Computed values

Within r2SCAN, the Te vacancy at the intrinsic stacking fault on (111) in CdTe [#216] (in the q = 0 charge state) (remark: not checked against measurements) is found to have a segregation energy (on the site nearest the fault plane, negative if bound) of -0.009 eV.
Os on Ir's site at the intrinsic stacking fault on (111) in Ir [#225] was studied in PBEsol on r2SCAN geometries (remark: not checked against measurements), where its segregation energy (on the site nearest the fault plane, negative if bound) equals -0.076 eV.
Ga on Al's site at the antiphase boundary on (110) in RhAl [#221] (1/2[1-11] translation, with the structure then moved off ideal parallel to the fault plane) was studied in r2SCAN (remark: not checked against measurements), where its segregation energy (on the site nearest the fault plane, negative if bound) equals -0.224 eV.
Zr on Si's site at the quadruple Shockley stacking fault (4,4) on (0001) in SiC [#186] (polytype 4H, Zhdanov numbers along the outward normal of the Si face, net charge 0) was studied in r2SCAN (VASP) (remark: not checked against measurements), where its segregation energy (on the site nearest the fault plane, negative if bound, from the bulk's cubic site) equals 0.246 eV and its segregation energy (on the lowest site near the fault, negative if bound, from the bulk's cubic site) equals 0.011 eV.
Within PBEsol on r2SCAN geometries, Cd on W's site at the top of the slip by 1/2[1-11] on (110) in W [#229] (remark: not checked against measurements; the reference site may not be converged) is found to have a segregation energy (on the site nearest the fault plane, negative if bound) of -0.875 eV.
Within r2SCAN, Mn on Ag's site at the top of the slip by 1/6[11-2] on (111) in Ag [#225] (remark: not checked against measurements) is found to have a segregation energy (on the site nearest the fault plane, negative if bound) of 0.016 eV, a segregation energy (on the lowest site near the fault, negative if bound) of 0.001 eV and a change in the fault energy per 1% of sites (estimated for a dilute random solution) of 0.7 mJ/m².
the Si-terminated IrSi(011) surface with one Si atom at 2.7 Å depth replaced by Sb (lattice constants ordered b < a < c) was studied in r2SCAN+rVV10 on rescaled rev-vdW-DF2 geometries (remark: the same calculation in rev-vdW-DF2 missed its lab check on pure metals; reference state: a whole plane shifted sideways, so it may depend on the slab's size), where its segregation energy (from the like site 4.5 Å deep, negative if this site is favored) equals 0.13 eV.
the Sc-terminated ScSi(010) surface with one Sc atom at 2.6 Å depth replaced by C (axes c < a < b, C relaxes off the site) was studied in BEEF-vdW on rescaled rev-vdW-DF2 geometries (remark: the same calculation in rev-vdW-DF2 missed its lab check on pure metals; run without spin, though it may be magnetic; metastable, as the impurity lies lower away from the site; reference state: run without spin, though it may be magnetic; reference state: metastable, as the impurity lies lower away from the site), where its segregation energy (from the like site 4.8 Å deep, negative if this site is favored) equals -0.37 eV.
Rh on Mo's site at the coherent twin boundary on (112) in Mo [#229] was studied in RPBE on r2SCAN geometries (remark: not checked against measurements), where its segregation energy (on the site nearest the fault plane, negative if bound) equals -0.476 eV and its segregation energy (on the lowest site near the fault, negative if bound) equals -0.528 eV.
Within r2SCAN+rVV10 on rescaled rev-vdW-DF2 geometries, a single C-for-Ni substitution in the outermost atomic layer of the Ni-terminated (100) facet of δ-Ni2Si (b < a < c setting, C relaxes off-site) (remark: the same calculation in rev-vdW-DF2 missed its lab check on pure metals) is found to have a segregation energy (from the like site 4.4 Å deep, negative if this site is favored) of -1.90 eV.
Within HSE06 on r2SCAN geometries, Cd on Al's site at the inversion domain boundary of the type IDB* on (10-10) in AlN [P63mc] (charge -1) (remark: not checked against measurements) is found to have a segregation energy (on the site nearest the fault plane, negative if bound) of -0.010 eV and a segregation energy (on the lowest site near the fault, negative if bound) of -0.044 eV.
V on Al's site at the antiphase boundary on (110) in IrAl [#221] (1/2[1-11] translation, with the structure then moved off ideal parallel to the fault plane) was studied in PBEsol on r2SCAN geometries (remark: not checked against measurements; the guest's magnetic state differs between sites), where its segregation energy (on the site nearest the fault plane, negative if bound) equals -0.628 eV.
Within PBEsol on rescaled r2SCAN geometries (VASP), O on P's site at the intrinsic stacking fault on (111) in GaP [F-43m] (charge +1) (remark: not checked against measurements; uncertain by about 0.005 eV from the potential step across the fault) is found to have a segregation energy (on the site nearest the fault plane, negative if bound, from the side of the polar fault on which the guest's energy is lower) of -0.006 eV and a segregation energy (on the lowest site near the fault, negative if bound, from the side of the polar fault on which the guest's energy is lower) of -0.017 eV.
Pd on Ru's site at the coherent twin boundary on (10-11) in Ru [#194] was studied in RPBE on r2SCAN geometries (remark: not checked against measurements), where its segregation energy (on the tighter site in the fault plane, negative if bound) equals -0.037 eV and its segregation energy (on the lowest site near the fault, negative if bound) equals -0.100 eV.
Within rev-vdW-DF2, W in place of one Si atom 0.6 Å below the Co/Si-terminated CoSi(100) surface (remark: this method missed its lab check on pure metals) is found to have a segregation energy (from the like site 4.4 Å deep, negative if this site is favored) of -0.35 eV.
Within HSE06 on r2SCAN geometries (VASP), N on Si's site at the extrinsic stacking fault on (111) in Si [#227] (in the q = +1 charge state) (remark: not checked against measurements) is found to have a segregation energy (on the site nearest the fault plane, negative if bound) of 0.033 eV and a segregation energy (on the lowest site near the fault, negative if bound) of -0.001 eV.
Sn substituting for one Ta atom at a depth of 3.3 Å in Si-terminated TaSi2(10-12) was studied in BEEF-vdW on rescaled rev-vdW-DF2 geometries (remark: the same calculation in rev-vdW-DF2 missed its lab check on pure metals; metastable, as a structure with a displaced host atom lies lower; reference state: metastable, as a structure with a displaced host atom lies lower), where its segregation energy (from the like site 4.2 Å deep, negative if this site is favored) equals -0.59 eV.
Interstitial Cu at the intrinsic stacking fault on (111) in AlP [#216] (in the q = +1 charge state) was studied in r2SCAN (VASP) (remark: not checked against measurements; uncertain by about 0.005 eV from the potential step across the fault), where its segregation energy (on the lowest site in the fault, negative if bound, from the side of the polar fault on which the guest's energy is lower) equals 0.218 eV and its segregation energy (on the lowest site near the fault, negative if bound, from the side of the polar fault on which the guest's energy is lower) equals -0.002 eV.
Within PBEsol on r2SCAN geometries, Se on N's site at the inversion domain boundary of the type IDB* on (10-10) in InN [#186] (in the q = +1 charge state) (remark: not checked against measurements) is found to have a segregation energy (on the site nearest the fault plane, negative if bound) of -0.005 eV and a segregation energy (on the lowest site near the fault, negative if bound) of -0.051 eV.
Within BEEF-vdW on rescaled rev-vdW-DF2 geometries, substitutional In at the Ni site 0.5 Å below the Ni/Si-terminated NiSi(111) surface (lattice constants ordered b < a < c) (remark: the same calculation in rev-vdW-DF2 missed its lab check on pure metals; a host atom moved far off its site; reference state: metastable, as a structure with a displaced host atom lies over 1 eV lower) is found to have a segregation energy (from the like site 4.0 Å deep, negative if this site is favored) of -2.95 eV.
Within r2SCAN, Zr on Ga's site at the inversion domain boundary of the type IDB* on (10-10) in GaN [#186] (in the q = +1 charge state) (remark: not checked against measurements) is found to have a segregation energy (on the site nearest the fault plane, negative if bound) of -0.068 eV and a segregation energy (on the lowest site near the fault, negative if bound) of -0.072 eV.
Ir on Ta's site at the coherent twin boundary on (112) in Ta [#229] (after in-plane rigid-body translation from the ideal configuration) was studied in PBEsol on r2SCAN geometries (remark: not checked against measurements), where its segregation energy (on the site nearest the fault plane, negative if bound) equals 0.163 eV and its segregation energy (on the lowest site near the fault, negative if bound) equals 0.123 eV.
Be on In's site at the coherent twin boundary on (111) in InP [F-43m] (a rotation twin, charge -1) was studied in PBEsol on rescaled r2SCAN geometries (VASP) (remark: not checked against measurements; uncertain by about 0.005 eV from the potential step across the fault), where its segregation energy (on the site nearest the fault plane, negative if bound, from the side of the polar fault on which the guest's energy is lower) equals 0.038 eV and its segregation energy (on the lowest site near the fault, negative if bound, from the side of the polar fault on which the guest's energy is lower) equals 0.002 eV.
Within r2SCAN, F on S's site at the I2 stacking fault on (0001) in CdS [P63mc] (charge +1) (remark: not checked against measurements) is found to have a segregation energy (on the site nearest the fault plane, negative if bound, from the side of the polar fault on which the guest's energy is lower) of 0.047 eV and a segregation energy (on the lowest site near the fault, negative if bound, from the side of the polar fault on which the guest's energy is lower) of 0.000 eV.
The Sc vacancy at the antiphase boundary on (111) in Al3Sc [#221] (displacement vector 1/2[1-10]) was studied in PBEsol on rescaled r2SCAN geometries (VASP) (remark: not checked against measurements), where its segregation energy (on the site nearest the fault plane, negative if bound) equals 0.028 eV.
Al on B's site at the intrinsic stacking fault on (111) in BN [F-43m] (charge 0) was studied in r2SCAN (remark: not checked against measurements), where its segregation energy (on the site nearest the fault plane, negative if bound) equals -0.324 eV and its change in the fault energy per 1% of sites (estimated for a dilute random solution) equals -11.5 mJ/m².
Within RPBE on r2SCAN geometries, Mn on Rh's site at the coherent twin boundary on (111) in Rh [#225] (remark: not checked against measurements) is found to have a segregation energy (on the site nearest the fault plane, negative if bound) of -0.032 eV and a segregation energy (on the lowest site near the fault, negative if bound) of -0.051 eV.
Within r2SCAN, Y on Au's site at the top of the slip by 1/6[11-2] on (111) in Au [#225] (remark: not checked against measurements) is found to have a segregation energy (on the site nearest the fault plane, negative if bound) of -0.084 eV and a change in the fault energy per 1% of sites (estimated for a dilute random solution) of -1.3 mJ/m².
Au on Pt's site at the coherent twin boundary on (111) in Pt [#225] was studied in PBEsol on r2SCAN geometries (remark: not checked against measurements), where its segregation energy (on the site nearest the fault plane, negative if bound) equals -0.028 eV and its segregation energy (on the lowest site near the fault, negative if bound) equals -0.027 eV.
Mo in place of one Ti atom 2.2 Å below the Ti(0001) surface was studied in r2SCAN+rVV10 on rescaled rev-vdW-DF2 geometries (remark: the same calculation in rev-vdW-DF2 missed its lab check on pure metals; magnetic, but relaxed without spin; reference state: run without spin, though it may be magnetic), where its segregation energy (from the like site 4.5 Å deep, negative if this site is favored) equals -0.09 eV.
Interstitial H at the I2 stacking fault on (0001) in Zr [#194] was studied in PBEsol on r2SCAN geometries (remark: not checked against measurements), where its segregation energy (on the lowest site in the fault, negative if bound) equals -0.141 eV.
substitutional S (Si site, 2.6 Å deep) in Si-terminated RhSi(011) (MnP prototype) (lattice constants ordered b < a < c) was studied in r2SCAN+rVV10 on rescaled rev-vdW-DF2 geometries (remark: the same calculation in rev-vdW-DF2 missed its lab check on pure metals; reference state: run without spin, though it may be magnetic), where its segregation energy (from the like site 4.2 Å deep, negative if this site is favored) equals 0.42 eV.